Computed values

titanium monosilicide [#62], pair made of a carbon interstitial and a titanium vacancy (Cᵢ–V_Ti), in a hole beside the vacant site | DFT-r2SCAN (remark: not checked against measurements) | formation energy relative to that of another arrangement of the same pair: -0.27 eV | E_f − E_f,min for C sites, Ti-rich limit bounded by zero native defect formation energy: 5.10 eV | E_f − E_f,min for C sites, Si-rich limit bounded by zero native defect formation energy: 0.00 eV | ΔEf relative to the most stable C site (midpoint chemical potentials): 1.62 eV